Computed values

| Crystal | System | Functional | Remark | Etch product desorption energy [eV] |
|---|---|---|---|---|
| HfF4 (100) | reaction Hf(CF3COO)3* + F* → Hf vacancy + HfF(CF3COO)3(g) at a top Hf atom (originally bonded to 6 F), 1.52 nm² supercell | HSE06-D3(BJ)//r2SCAN+rVV10 | not checked against measurements | 4.75 |